DFT results

Hf3S4Te2 [C2/m], +2% biaxial strain in the (100) plane by rVV10 → electronic density of states near the Fermi level (within about 0.2 eV) 0.135 states/eV per atom, strain energy 3.230 meV/atom, mean in-plane normal stress in the tension-positive convention 1.026 GPa
HfLuB₄ [Pmmm] by DFT-r2SCAN → electronic density of states near the Fermi level (within about 0.2 eV) 0.178 states/eV per atom, Voigt–Reuss–Hill shear modulus 220.3 GPa, Young's modulus E in the Hill approximation 495.5 GPa, Poisson's ratio (Hill) 0.125, polycrystalline longitudinal sound velocity 6.996 km/s, speed of sound (shear waves, polycrystal) 4.581 km/s
Nb₄WC₂N₃ [P6̄m2] by AM05 → electronic density of states near the Fermi level (within about 0.2 eV) 0.344 states/eV per atom
MgLa3O [Pm-3m] by SG4 (remark: doubtful) → electronic density of states near the Fermi level (within about 0.2 eV) 0.681 states/eV per atom
ScNb₂Zn₆ [P6/mmm] by DFT-r2SCAN → electronic density of states near the Fermi level (within about 0.2 eV) 0.585 states/eV per atom
RuGe₂ [C2/m], at 15 GPa by DFT-PBEsol → electronic density of states near the Fermi level (within about 0.2 eV) 0.196 states/eV per atom
NiAs-type IrSn [P63/mmc], +1.5% biaxial strain in the (11-20) plane, other dimensions held by SOGGA → electronic density of states near the Fermi level (within about 0.2 eV) 0.397 states/eV per atom, average electron speed at the Fermi level 7.718 10⁵ m/s, strain energy 10.53 meV/atom, mean in-plane normal stress in the tension-positive convention 5.720 GPa
Ti₅Pt₃ [Im3̄m] by DFT-HSE06 → electronic density of states near the Fermi level (within about 0.2 eV) 0.649 states/eV per atom
TaNbN [P4/nmm] by BLYP → electronic density of states near the Fermi level (within about 0.2 eV) 0.577 states/eV per atom
HfPd₆Zn [P4/mmm], +0.75% biaxial strain in the (001) plane by r2SCAN+D3(BJ)-ATM → electronic density of states near the Fermi level (within about 0.2 eV) 0.727 states/eV per atom, strain energy 0.618 meV/atom, mean in-plane normal stress in the tension-positive convention 0.968 GPa
TaNbZn [P4/nmm] by r2SCAN+SOC → electronic density of states near the Fermi level (within about 0.2 eV) 0.975 states/eV per atom
La₄RuAu [Cmmm] by DFT-r2SCAN → electronic density of states near the Fermi level (within about 0.2 eV) 1.137 states/eV per atom, intraband plasma frequency ω_p (isotropic average) 2.601 eV, directionally averaged resistivity–mean free path product 23.16 10⁻¹⁶ Ω m²